LAK on r²SCAN geometries gives an In atom (bonded to 6 O at 2.07 to 2.45 Å) in melt-quenched amorphous InGaZnO₄ (quench rate 270 K/ps) (defect-free, quenched sample 1) (remark: such values missed their lab check, which had only other elements; a learned potential made the glass; the sign means little, as η is near 1) a ¹¹⁵In NMR quadrupolar coupling parameter C_Q of -188 MHz.

LAK on r²SCAN geometries gives an In atom (with a share of the trapped electrons; neighbours O at 2.18, 2.19, 2.20 and 2.25 Å; nearest metal In at 3.04 Å; 2.29 Å from the defect) at interstitial H (charge -1; as a hydroxyl; nearest metals In at 2.3 Å, In at 2.6 Å, In at 2.7 Å, In at 2.8 Å and In at 3.0 Å) in amorphous In2O3 (remark: such values missed their lab check, which had only other elements; a learned potential made the glass; it may ionize in a larger cell; metals trap two of the electrons, and in HSE06 such forms are almost never as stable as charge +1; includes a lasting rearrangement of the glass) a ¹¹⁵In NMR quadrupolar coupling parameter C_Q of -125 MHz and an electric field gradient asymmetry parameter of 0.56.

HSE06 on r²SCAN geometries gives an In atom (bonded to 5 O at 2.07 to 2.17 Å) (the higher in coupling of 2 such) in amorphous In-Ga-Zn-O (In:Ga:Zn = 10:1:1) (defect-free, quenched sample 2) (remark: such values missed their lab check, which had only other elements; a learned potential made the glass) a ¹¹⁵In NMR quadrupolar coupling parameter C_Q of 255 MHz.

HSE06 on r²SCAN geometries predicts that an In atom (bonded to 6 O at 2.17 to 2.59 Å) in amorphous In-Ga-Zn-O (In:Ga:Zn = 2:1:1) (defect-free, quenched sample 7) (remark: such values missed their lab check, which had only other elements; a learned potential made the glass) has a ¹¹⁵In NMR quadrupolar coupling parameter C_Q of 173 MHz.

LAK on r²SCAN geometries predicts that an In atom (bonded to 5 O; 3.97 Å from the defect) at an O vacancy holding one H (charge -1; as H on metal; the missing O was bonded to 3 In; nearest metals In at 1.7 Å, In at 2.1 Å, In at 2.3 Å, Ga at 3.0 Å and Zn at 3.1 Å) in amorphous In-Ga-Zn oxide (In:Ga:Zn = 4:2:3) (remark: such values missed their lab check, which had only other elements; a learned potential made the glass; it may ionize in a larger cell; metals trap two of the electrons, and in HSE06 such forms are almost never as stable as charge +1) has a ¹¹⁵In NMR quadrupolar coupling parameter C_Q of -260 MHz.

HSE06 on r²SCAN geometries predicts that an In atom (bonded to 6 O and 1 H; to 7 O without the defect; 2.45 Å from the defect) at interstitial H (charge -1; as H on metal; nearest metals In at 1.9 Å, In at 2.2 Å, In at 2.5 Å, In at 2.6 Å and Zn at 3.2 Å) in amorphous In-Ga-Zn oxide (In:Ga:Zn = 4:1:1) (remark: such values missed their lab check, which had only other elements; a learned potential made the glass; usually not the lowest form at this charge; includes a lasting rearrangement of the glass) has a ¹¹⁵In NMR quadrupolar coupling parameter C_Q of -145 MHz.

r²SCAN predicts that an In atom (bonded to 5 O and 1 H; to 5 O without the defect; 1.92 Å from the defect) at interstitial H (charge -1; as H on metal; nearest metals In at 1.9 Å, In at 1.9 Å, In at 3.0 Å, In at 3.1 Å and In at 3.4 Å) in amorphous In-Zn-O with In:Zn = 2:1 (remark: such values missed their lab check, which had only other elements; a learned potential made the glass; the structure isn't a minimum in HSE06; usually not the lowest form at this charge) has a ¹¹⁵In NMR quadrupolar coupling parameter C_Q of 257 MHz and an electric field gradient asymmetry parameter of 0.54.